First-principles data

| crystal | symmetry | system | functional | heat of solution of germanium on the carbon sublattice [eV] | E_sol(Ge_C) at the solubility limit [eV] | misfit volume of substitutional germanium on the carbon sublattice [Å³] |
|---|---|---|---|---|---|---|
| zirconium aluminum carbide (Zr₄AlC₃) | P6₃/mmc | Ge as a dilute alloying solute | DFT (r2SCAN) | 1.18 | 2.52 | 13.2 |
| Al₂C₃Ti₅ MAX phase | - | Ge as a dilute alloying solute | DFT (r2SCAN) | 2.11 | 3.52 | 13.8 |
| α-AlC₂Ti₃ | - | Ge as a dilute alloying solute | DFT (r2SCAN) | 2.06 | 3.45 | 14.0 |